DFT-PBEsol predicts that Ni_Ti in NiAs-type titanium monoselenide (site fraction 1/18) has a N(E) within ~0.4 eV of E_F of 0.691 states/eV per atom.

DFT-HSE06 gives the (11-20) surface of Pb2O3 [R-3] (8.6 Å film) a computed bandgap energy of 2.03 eV.